Calculated properties

Formula & Case & Theory & Remark & Total electron impact ionisation cross-section at 200 eV [Å²] & Total electron impact ionisation cross-section at 500 eV [Å²] & Total electron impact ionisation cross-section at 1000 eV [Å²] \\
\hline
gaseous SnF3Br & name: bromotrifluorotin & binary-encounter-Bethe (BEB) theory on G0W0 levels//ωB97X-D3(BJ) & not checked against measurements & 8.38 & 5.23 & 3.25 \\
gaseous B(O)Me & name: methyloxoboron & binary-encounter-Bethe (BEB) theory on G0W0 levels//ωB97X-D3(BJ) & not checked against measurements & 4.91 & 2.97 & 1.82 \\